Computed values

* AlLi₂MoO₄ (No. 36): r²SCAN+U formation enthalpy -2.49 eV/atom
* Mg(OH)₂·H₂O (No. 1): r²SCAN+D3 formation enthalpy -1.51 eV/atom
* Cu2ZnTcO6 (P1): r²SCAN+rVV10 formation enthalpy -1.21 eV/atom
* F₂Mn₃O₂ (No. 12): r²SCAN+U formation enthalpy -2.26 eV/atom
* Li₅Mn₆N₆ (No. 21): r²SCAN formation enthalpy -0.53 eV/atom
* NaNbO3 (Pnma): r²SCAN formation enthalpy -2.73 eV/atom; vs experiment: NaNbO3 (Pbcm): formation enthalpy -1315.9 kJ/mol (298 K)
* ScRh2Sn2 (P-3m1): r²SCAN formation enthalpy -0.75 eV/atom
* Fe₂IrO₆ (No. 136): r²SCAN+U formation enthalpy -1.28 eV/atom